First-principles data

With DFT (PBE), we obtain for Mg2Zn3O5 (space group Imm2) (-4.5% uniaxial strain along [100]) an electron effective mass of 0.24 m_e.
Calculations on SnPbBr₄ (space group P2/m, No. 10) (+5.4% shear deformation between [010] and [001]) with rev-vdW-DF2 yield an electron effective mass of 0.39 m_e.
Calculations on a 2D sheet of WSe₂ with GFN1-xTB (tight binding) yield an electron effective mass of 0.47 m_e.
Calculations on Pb₂SnHfO₆ (space group P4/mmm, No. 123) with DFT (PBE) yield an electron effective mass of 0.28 m_e.